DFT results

[HSE06+BSE] HfTi2S4Se2 (space group P-3m1), in the unit cell of HfZr2S4Se2: median energy of the optical transitions = 2.322 eV
[mTASK] calcium fluorosilicate (space group R-3), under uniaxial strain of +2% in the [0001] direction: median energy of the optical transitions = 23.64 eV
[TASK] Sr4TaSbN2O6 (space group Amm2): median energy of the optical transitions = 9.744 eV
[r2SCAN+rVV10] bismuth fluoride (space group Cmcm): median energy of the optical transitions = 8.454 eV
[r2SCAN+D3(BJ)] SiSSe (space group P21/c): median energy of the optical transitions = 6.854 eV
[r2SCAN+D3(BJ)] Sb2STe2 (space group P2/m), -2% uniaxial strain along [010]: median energy of the optical transitions = 1.863 eV, energy relative to the unstrained cell = 2.461 meV/atom, uniaxial stress, positive in tension = -1.324 GPa
[r²SCAN] Lu2NbVO8 (space group C2), at 3 GPa: median energy of the optical transitions = 7.676 eV
[PBEsol+D3] Ga2SiSe (space group I-42d), shear strain of +4.5% between the [100] and [001] directions: median energy of the optical transitions = 3.366 eV, energy relative to the unstrained cell = 6.267 meV/atom, shear stress = 1.950 GPa
[r2SCAN-L] magnesium aluminum oxide spinel (space group Fd-3m), under uniaxial strain of -0.75% in the [111] direction: median energy of the optical transitions = 13.33 eV
[G0W0+BSE] lithium barium orthosilicate (space group I-42m), +2% (100) biaxial strain, out-of-plane dimension fixed: median energy of the optical transitions = 10.52 eV
[optPBE-vdW] GeCO4 (space group I-4): median energy of the optical transitions = 11.15 eV
[GGA-PBEsol] chalcopyrite magnesium silicon arsenide: median energy of the optical transitions = 3.859 eV